RbAuSe [Cmcm], +2% biaxial strain in the (001) plane by PBEsol -> longest center-to-vertex distance in the Rb coordination polyhedron 4.093 Å, relative change in the (001) interplanar spacing -1.629 %
monoclinic Rb₃KCa₂Pb₂ [Pm, No. 6], +1.5% biaxial strain parallel to (100) by r2SCAN -> longest center-to-vertex distance in the Rb coordination polyhedron 4.801 Å, relative change in the (100) interplanar spacing -1.372 %
orthorhombic CsRb₃P₂Br₁₀ [Pmm2, No. 25], under 1.5 GPa by HSE06 -> longest center-to-vertex distance in the Rb coordination polyhedron 3.834 Å, volume change -10.87 %